DFT results

Q: What does r2SCAN+rVV10 give for ThSiO4(100) [I41/amd] on top of MoTe2(0001) [P63/mmc]?
A: The work of separation per unit area is 0.449 J/m^2, the shortest interatomic distance across the interface is 3.12 Å and the interface dipole barrier is 0.217 eV.

Q: What does r2SCAN+rVV10 give for Fm-3m Cs2PbCl6(100) on I-4 Cu2ZnSnS4(001)?
A: The work of separation per unit area is 0.602 J/m^2, the shortest interatomic distance across the interface is 2.21 Å and the interface dipole barrier is 0.315 eV.

Task: estimate the r2SCAN+rVV10 result for I4/mmm Sr2TiO4(001) on I41/amd TiO2(112).
Answer: work of separation per unit area 0.804 J/m^2, shortest interatomic distance across the interface 2.47 Å and interface dipole barrier -1.34 eV

Task: estimate the r2SCAN+rVV10 with HSE06 band edges result for AlAs(100) [F-43m]/BaO(100) [Fm-3m], lattice match 2.
Answer: E_v(AlAs) - E_v(BaO) 2.19 eV and E_c(AlAs) - E_c(BaO) 0.942 eV

Task: estimate the r2SCAN+rVV10 with HSE06 band edges result for Cu2ZnGeS4(001) [I-42m]/Ba4Sb2O(001) [I4/mmm].
Answer: E_v(Cu2ZnGeS4) - E_v(Ba4Sb2O) -1.56 eV and E_c(Cu2ZnGeS4) - E_c(Ba4Sb2O) -0.857 eV

Task: estimate the r2SCAN+rVV10 with HSE06 band edges result for Cu2SnS3(010) [Cc] with a Cr3C(011) [Pnma] overlayer (remark: this method failed a lab check: a barrier's change between two metals on one substrate).
Answer: n-SBH -0.0992 eV and p-SBH 0.702 eV

Q: What does r2SCAN+rVV10 give for TiO2(101) [I41/amd] on top of Na2O(111) [Fm-3m]?
A: The work of separation per unit area is 1.38 J/m^2, the shortest interatomic distance across the interface is 1.74 Å and the interface dipole barrier is 2.90 eV.

Task: estimate the r2SCAN+rVV10 with HSE06 band edges result for PtSSe on arsenene.
Answer: E_c(PtSSe) - E_c(arsenene) -0.282 eV

Q: What does r2SCAN+rVV10 give for SrSiO3(10-1) [C2/c] on top of K2PtCl6(100) [Fm-3m]?
A: The work of separation per unit area is 0.563 J/m^2, the shortest interatomic distance across the interface is 2.61 Å and the interface dipole barrier is 1.34 eV.

Task: estimate the r2SCAN+rVV10 with HSE06 band edges result for GaSe/WS2 bilayer (remark: this method failed a lab check: barrier for holes).
Answer: E_v(WS2) - E_v(GaSe) 0.505 eV

Task: estimate the r2SCAN+rVV10 result for Cr(110) on top of BeAl2O4(100) (remark: this method failed a lab check: a work of adhesion's change between two substrates).
Answer: interface separation energy 1.85 J/m^2, work of adhesion W_ad (at most 2γ_metal) 1.85 J/m^2 and contact angle 114 deg

Task: estimate the r2SCAN+rVV10 result for PbO/SbI3 bilayer.
Answer: interfacial binding energy (E_b) 9.73 meV Å⁻², interlayer separation 3.77 Å and interfacial dipole step ΔV -0.120 eV

Task: estimate the r2SCAN+rVV10 with HSE06 band edges result for SiS2(110) [Ibam] with a V(110) [Im-3m] overlayer (remark: this method failed a lab check: a barrier's change between two metals on one substrate).
Answer: n-SBH 1.70 eV and p-SBH 2.18 eV

Q: What does r2SCAN+rVV10 give for Fm-3m MgO(100) on I4/mmm Sr4P2O(001)?
A: The work of separation per unit area is 0.590 J/m^2, the shortest interatomic distance across the interface is 2.60 Å and the interface dipole barrier is -0.169 eV.

Task: estimate the r2SCAN+rVV10 result for I4/m Ba2CaWO6(101) on P63/mmc LiO(0001).
Answer: work of separation per unit area 1.70 J/m^2, shortest interatomic distance across the interface 1.80 Å and interface dipole barrier 0.531 eV

Task: estimate the r2SCAN+rVV10 with HSE06 band edges result for HgCdTe2(001) [P-4m2] [zincblende (100)]/SrZrO3(100) [Pm-3m].
Answer: E_v(HgCdTe2) - E_v(SrZrO3) 1.58 eV and E_c(HgCdTe2) - E_c(SrZrO3) -2.84 eV

Task: estimate the r2SCAN+rVV10 with HSE06 band edges result for Si2CN4(100) [Aea2]/GeTe(11-20) [R3m].
Answer: E_v(Si2CN4) - E_v(GeTe) -2.12 eV and E_c(Si2CN4) - E_c(GeTe) 2.94 eV

Task: estimate the DFT-r2SCAN result for Sc3MgN (Pm-3m).
Answer: V/N 18.4 Å³/atom

Task: estimate the r2SCAN+rVV10 result for NbN(100) [Fm-3m] on top of Pd2Si(10-10) [P-62m].
Answer: shortest interatomic distance across the interface 2.17 Å and contact potential difference Φ(NbN) − Φ(Pd2Si) -1.52 eV

Task: estimate the r2SCAN+rVV10 with HSE06 band edges result for BaMg2Bi2(0001) [P-3m1]/MoSe2(0001) [P63/mmc].
Answer: E_v(BaMg2Bi2) - E_v(MoSe2) 1.51 eV and E_c(BaMg2Bi2) - E_c(MoSe2) 0.682 eV

Q: What does r2SCAN+rVV10 with HSE06 band edges give for MoTeS/MoSe2 bilayer (remark: this method failed a lab check: barrier for holes)?
A: The E_v(MoSe2) - E_v(MoTeS) is 0.568 eV.

Q: What does HSE06+SOC give for the Si0.625Ge0.28125Sn0.09375/Si0.65625Ge0.25Sn0.09375 heterojunction, pseudomorphic on Ge(001)?
A: The E_c(Si0.65625Ge0.25Sn0.09375) - E_c(Si0.625Ge0.28125Sn0.09375) is -0.0394 eV, the E_v(Si0.625Ge0.28125Sn0.09375) - E_v(Si0.65625Ge0.25Sn0.09375) is -0.0271 eV, the calculated energy gap of Si0.625Ge0.28125Sn0.09375 is 0.731 eV and the calculated energy gap of Si0.65625Ge0.25Sn0.09375 is 0.665 eV.

Task: estimate the r2SCAN+rVV10 result for BaO2(001) [I4/mmm] on top of SiS2(010) [Ibam].
Answer: work of separation per unit area 0.300 J/m^2, shortest interatomic distance across the interface 3.40 Å and interface dipole barrier 0.0330 eV

Q: What does r2SCAN+rVV10 give for Sn(100) [I41/amd] on top of Ti3InN(110) [Pm-3m]?
A: The work of separation per unit area is 3.10 J/m^2, the shortest interatomic distance across the interface is 2.79 Å and the contact potential difference Φ(Sn) − Φ(Ti3InN) is 0.590 eV.